Simulation summary

hydroxyl-covered (0001) face of alpha-Al2O3 bearing 15.3 bridged OH groups per square nanometre, surface O atom (bonded to 2 Al, and to Al of the adsorbate; accepting an H bond from O; level with the adsorbate-free surface's top heavy atom; one of 2 alike) beside the adsorbed product of the step O-H* + O-AlEt2* → (O)2AlEt* + C2H6 (earlier: AlEt3 monomer binds at O-H and loses Et as C2H6), surface coverage 0.73 nm⁻²; r2SCAN ΔSCF on r2SCAN+rVV10 geometries (remark: its lab check passed, but had no case like this; the product may have lower forms); O 1s core-electron binding energy (CEBE) from the adsorbate-free substrate's vacuum level on a scale anchored to one measured line 533.91 eV; O 1s relative binding energy (substrate line set to zero) -0.33 eV; O 1s BE shift from the substrate line (initial-state part only) -0.64 eV; final-state component of the O 1s CLS (referenced to the substrate line) 0.31 eV